N diffusion along the coincidence interface of Rh(111) with N-terminated TiN(111) (periodic interface cell with 16:13 surface cells, 13.9° between the lattices, TiN strain -0.4% × -0.4%) was studied in r²SCAN (remark: this method missed its lab check; an idealized interface), where its segregation energy, E$_{seg}$, with respect to the most stable bulk site in Rh (negative for attraction) equals -0.44 eV. boundary diffusion of Ta in fcc Rh along the Σ11 (113)[1$\bar{1}$0] symmetric tilt boundary was studied in RPBE (remark: the same calculation in r2SCAN missed its lab check), where its segregation energy, E$_{seg}$, with respect to the most stable bulk site in Rh (negative for attraction) equals -0.01 eV.